SrPtGe (001) surface (P2₁3), film 6.6 angstroms in thickness by MS1 -> average DOS within approximately ±0.2 eV of the Fermi level 0.469 states/eV per atom
Pd₅Au (010) surface (C2/m), film 4.1 angstroms in thickness by HSE12s (remark: doubtful) -> average DOS within approximately ±0.2 eV of the Fermi level 0.793 states/eV per atom
YTi₂Co₃ (110) surface (P4/mmm), film 10.5 angstroms in thickness by vdW-DF-C09 -> average DOS within approximately ±0.2 eV of the Fermi level 0.934 states/eV per atom
RhIn₂ (110) surface (Fm3̄m), film 11.1 angstroms in thickness by mBEEF -> average DOS within approximately ±0.2 eV of the Fermi level 0.505 states/eV per atom
MgYPt₂ (110) surface (P4/mmm), film 7.3 angstroms in thickness by HSE12+SOC (remark: doubtful) -> average DOS within approximately ±0.2 eV of the Fermi level 0.246 states/eV per atom
CaLaPd₄Ga₂ (P6̄m2) by r²SCAN -> average DOS within approximately ±0.2 eV of the Fermi level 0.481 states/eV per atom
Sc₃Ru₂Cu (110) surface (P4/mmm), film 4.5 angstroms in thickness by GGA-PBEsol -> average DOS within approximately ±0.2 eV of the Fermi level 0.894 states/eV per atom
WPd4 (I4/m), (001) surface, 9.6 Å film by GGA-PBEsol -> average DOS within approximately ±0.2 eV of the Fermi level 0.884 states/eV per atom
NiCuAl₂ (Fm3̄m) by r²SCAN -> average DOS within approximately ±0.2 eV of the Fermi level 0.220 states/eV per atom, mean carrier speed at the Fermi energy 10.53 10⁵ m/s
Au₃Ag₂In (001) surface (P2/m), film 19.2 angstroms in thickness by GGA-PBEsol -> average DOS within approximately ±0.2 eV of the Fermi level 0.307 states/eV per atom
CaFeC, (100)-oriented film, roughly 12 angstroms thick, using the ordered phase's crystallographic axes, outermost calcium atoms replaced by yttrium by r²SCAN -> average DOS within approximately ±0.2 eV of the Fermi level 0.623 states/eV per atom
Ni₃Si₄ (112̄0) surface (R3̄m), film 3.6 angstroms in thickness by GGA-PBEsol (remark: doubtful) -> average DOS within approximately ±0.2 eV of the Fermi level 0.560 states/eV per atom
TaIr₂Ga, (100)-oriented film, t_film ≈ 8 Å, surface ∥ parent {110}_tet, In replacing the outermost Ga by GGA-PBEsol (remark: doubtful) -> average DOS within approximately ±0.2 eV of the Fermi level 0.613 states/eV per atom
CrIr (112̄0) surface (P6̄m2), film 4.0 angstroms in thickness by GGA-PBEsol -> average DOS within approximately ±0.2 eV of the Fermi level 1.268 states/eV per atom, maximum local spin moment 0.788 Bohr magnetons
Sr₄Mg₅La (P4/mmm) by GGA-PBEsol -> average DOS within approximately ±0.2 eV of the Fermi level 0.886 states/eV per atom, shear modulus (VRH average) 14.90 GPa, Hill-averaged Young's modulus 36.92 GPa, elastic stiffness constant C11 33.65 GPa, elastic stiffness constant C12 19.96 GPa, elastic stiffness constant C13 18.04 GPa
FePdNi (100) surface (I4mm), film 3.9 angstroms in thickness by r²SCAN -> average DOS within approximately ±0.2 eV of the Fermi level 0.729 states/eV per atom, spin polarization near the Fermi level -63.96 %, maximum local spin moment 3.247 Bohr magnetons
ZrAlMoN₃ (110) surface (I4mm), film 4.3 angstroms in thickness by r²SCAN (remark: doubtful) -> average DOS within approximately ±0.2 eV of the Fermi level 0.614 states/eV per atom
TaMoAs₂ (P3̄m1) by GGA-PBEsol -> average DOS within approximately ±0.2 eV of the Fermi level 0.416 states/eV per atom, mean carrier speed at the Fermi energy 4.647 10⁵ m/s, shear modulus (VRH average) 121.5 GPa, Hill-averaged Young's modulus 301.3 GPa, elastic stiffness constant C11 276.9 GPa, elastic stiffness constant C12 105.5 GPa
BaMg₂Ge₂ (100) surface (I4/mmm), film 4.6 angstroms in thickness by GGA-PBEsol -> average DOS within approximately ±0.2 eV of the Fermi level 0.315 states/eV per atom
Zr3PtPd2Zn3 (P-62m) by r²SCAN -> average DOS within approximately ±0.2 eV of the Fermi level 0.653 states/eV per atom
niobium metal (Nb), (001)-oriented film, approximately 14 Å thick by HSE12 -> average DOS within approximately ±0.2 eV of the Fermi level 0.822 states/eV per atom
GdPdIn (101̄0) surface (P6̄2m), film 13.1 angstroms in thickness by r²SCAN -> average DOS within approximately ±0.2 eV of the Fermi level 0.633 states/eV per atom, spin polarization near the Fermi level 12.57 %, maximum local spin moment 7.273 Bohr magnetons
VAu₃ (001) surface (P4/nmm), film 13.3 angstroms in thickness by GGA-PBEsol -> average DOS within approximately ±0.2 eV of the Fermi level 0.739 states/eV per atom
Nb₂MoCo (110) surface (Fm3̄m), film 4.4 angstroms in thickness by GGA-PBEsol -> average DOS within approximately ±0.2 eV of the Fermi level 1.615 states/eV per atom, spin polarization near the Fermi level 5.43 %, maximum local spin moment 0.144 Bohr magnetons